Crystal & Symmetry & Case & Theory & ΔE_f [eV/atom] \\
\hline
Zr6Sn3C4 & P63/mmc, No. 194 & - & r2SCAN meta-GGA & -0.84 \\
Ni4Al3Ge & Im-3m & - & DFT-LDA & -0.58 \\
Mg5Co2O8 & Immm, No. 71 & no spin & r2SCAN+U & -2.40 \\
alpha-IrSn4 & - & - & r2SCAN meta-GGA & -0.17 \\